* WOI₃ [Pnnm]: RPBE//rev-vdW-DF2 (remark: open d shells are described poorly without a U; on a k-mesh that can miss the band edges) theoretical band gap 0.21 eV
* zinc-blende boron arsenide, Cr incorporated on the B sublattice (Cr_B), μ_i = μ_i(pure element) for every species: r2SCAN with HSE06 band edges (remark: not checked against measurements) formation energy with Fermi level in mid gap 2.96 eV, most stable charge with Fermi level in mid gap 0.00 e
* Ru(EtCp)2 adsorbed on bare bixbyite Y2O3(111), molecular adsorbate, areal density 0.52 nm⁻²: RPBE-D3//r2SCAN+rVV10 (remark: not checked against measurements) adsorption energy (negative if bound) -1.23 eV
* C₂H₂* on Cu(111): rev-vdW-DF2 shortest bond from adsorbate C to surface Cu 2.03 Å, C-H bond length within the adsorbate 1.10 Å, C-C bond length within the adsorbate 1.38 Å
* free-standing 1T-HfS₂ monolayer with O at the S site: r2SCAN+rVV10 (remark: not checked against measurements) formation energy when neutral (from O2 gas and α-S) -2.54 eV
* a-InGaZnO₄ at a low density of 5.53 g/cm³, O atom (neighbours Zn at 1.88 Å (which has 2 O), Zn at 1.90 Å (4 O), In at 2.14 Å (5 O); 3.37 Å from the defect) at an O vacancy holding one H (charge 0; as H on metal; the missing O was bonded to 2 In, 1 Ga and 1 Zn; nearest metals Zn at 1.6 Å, In at 2.1 Å, In at 2.7 Å, Ga at 3.2 Å and Zn at 3.5 Å): DFT-r2SCAN (remark: not checked against measurements; a learned potential made the glass; this form is never the stable one in HSE06) isotropic ¹⁷O hyperfine coupling -35.8 MHz, principal ¹⁷O hyperfine value (smallest in size) -25.7 MHz, principal ¹⁷O hyperfine value (middle in size) -26.2 MHz, principal ¹⁷O hyperfine value (largest in size) -55.5 MHz
* planar fault with fault vector ≈ [0.67 -0.67 0.5] obtained by relaxing the 1/2[1 -1 1](1 1 0) APB in CsCl-type IrAl: r2SCAN + Landauer transport (remark: this method missed its lab check on pure metals' clean boundaries; it slid to another displacement vector as it relaxed) specific resistance 8.12 fΩ m², mean electron reflection probability 71.5 %, Landauer conductance per area 0.08807 ×10¹⁵ S/m²
* ruthenium [Fm-3m], interstitial hydrogen at an intrinsic stacking fault on the (111) plane, with respect to its lowest-energy site in the bulk: RPBE on rescaled r2SCAN geometries (VASP) (remark: not checked against measurements) site energy (2.2 Å from the fault's middle, beside 6 Ru) 0.134 eV, site energy (4.3 Å from the fault's middle, beside 6 Ru) 0.015 eV
* β-Si₃N₄(0001) surface with 6.0 NH₂/nm² and 6.0 NH/nm², reaction N-H* + Si2Cl6 → N-Si(SiCl3)Cl2* + HCl (first ligand exchange; SiCl3 = trichlorosilyl), slab model with a 1.50 nm² lateral cell: r2SCAN+rVV10 (remark: this method missed its lab check on barriers) activation barrier (from the adsorbed state) 0.62 eV, transition-state energy (relative to the separated reactants) -0.16 eV
* titanium disilicide [Fddd], Nb interstitial migration, axes labelled in order of increasing length, a to c: DFT-r2SCAN magnetic moment of Nb (at the transition state) 0.0 μB, relaxation volume (at the transition state) 27.9 Å³, shortest Nb-Si distance (at the transition state) 2.45 Å, shortest Nb-Ti distance (at the transition state) 2.50 Å
* the gas-phase ligand exchange CuCl + AlH(CH3)2 → CuH + Al(CH3)2Cl: ωB97M-V//ωB97X-D3(BJ) (remark: not checked against measurements) reaction enthalpy at 298 K -52.1 kJ/mol, Gibbs energy of reaction at 100 °C and 1 bar -48.7 kJ/mol, Gibbs energy of reaction at 200 °C and 1 bar -47.8 kJ/mol, Gibbs energy of reaction at 300 °C and 1 bar -46.9 kJ/mol, Gibbs energy of reaction at 400 °C and 1 bar -46.0 kJ/mol
* the gas-phase oxidative addition Co(CO)2(NO) + HI → CoHI(CO)2(NO): ωB97X-D3(BJ) I-H distance (reacting bond in the second reactant) 1.61 Å, I-H Mayer bond order (reacting bond in the second reactant) 0.99, Hirshfeld charge on the I in the second reactant -0.06 e
* near-surface H diffusion into the Si-terminated CoSi₂(111) slab, H coverage 2.0 atoms/nm², from the most stable surface site to the most stable subsurface site up to 2.58 Å deep, tunneling neglected: r2SCAN+rVV10 + harmonic transition-state theory on rescaled rev-vdW-DF2 geometries and vibrations (remark: not checked against measurements; the thin clean slab is slightly more stable with its upper planes slid) log10 of the rate constant in s⁻¹ (200 °C) -2.4, log10 of the rate constant in s⁻¹ (300 °C) 0.3, log10 of the rate constant in s⁻¹ (400 °C) 2.2
* hydroxylated monoclinic HfO2(-111), with 2.3 terminal OH and 2.3 bridging OH per nm², band of the bend of OH bonded to two Hf (the 4th highest in wavenumber of 4 such; one mode per cell) at the reacting site before the step (O)2HfCl2* + H2O → (O)2HfCl(OH)* + HCl (earlier: HfCl4 binds at O-H and loses Cl as HCl, then the grafted group loses Cl as HCl to another O-H), 1.3 nm² cell: DFT-PBEsol (remark: not checked against measurements) infrared intensity (per cell, field normal to the surface) 22 km/mol
* wurtzite-type AlN with Y substituting 8.33% of the cations in c-axis-oriented columns, zero stress, Al₄₄Y₄N₄₈ supercell, homogeneous polarization switching via the layered hexagonal phase: DFT-r2SCAN (remark: not checked against measurements) switching barrier 295.9 meV per formula unit, energy of the reversed state relative to the start, with the dopants left in place 0.0 meV per formula unit
* the gas-phase dissociative ionization e⁻ + AlFI2 → AlI2⁺ + F + 2 e⁻: PBE0-D3(BJ)//ωB97X-D3(BJ) (remark: not checked against measurements) thermochemical threshold energy at 0 K 13.44 eV